Calculated properties

Within DFT-HSE06, boron replacing silicon neighboring fluorine replacing carbon in 4H-carborundum (4H polytype, charge +1, spin 1/2, on the hexagonal site of Si and the quasi-cubic site of C, about C1 symmetry, nucleus: Si with 3 C at 1.84 to 1.85 Å, with the most spin) (remark: this charge is never the stable one; the isotropic part lacks core polarization) is found to have a Fermi-contact hyperfine coupling a for silicon-29 of -267 MHz and a ²⁹Si anisotropic hyperfine parameter b (with A∥ = a + 2b) of -58.5 MHz. Within PBEsol on HSE06 geometries, gold on a lattice site neighboring germanium on a lattice site in elemental silicon (charge +1, spin 1, about Cs symmetry, nucleus: Si with 3 Si at 2.34 to 2.37 Å and 1 Au at 2.43 Å, 2.43 Å from the atom with the most spin, mean of 2 alike) (remark: the ground state is unsure; the isotropic part lacks core polarization) is found to have a Fermi-contact hyperfine coupling a for silicon-29 of -28.4 MHz and a ²⁹Si anisotropic hyperfine parameter b (with A∥ = a + 2b) of -11.0 MHz. Mercury replacing silicon in beta-trisilicon tetranitride (charge +1, spin 3/2, about C1 symmetry, nucleus: Si with 4 N at 1.71 to 1.74 Å, 1.74 Å from the atom with the most spin, the lower in isotropic coupling's size of 2 such) was studied in DD-PBE0 on HSE06 geometries (remark: the ground state is unsure; the isotropic part lacks core polarization), where its Fermi-contact hyperfine coupling a for silicon-29 equals 9.56 MHz and its ²⁹Si anisotropic hyperfine parameter b (with A∥ = a + 2b) equals -0.11 MHz.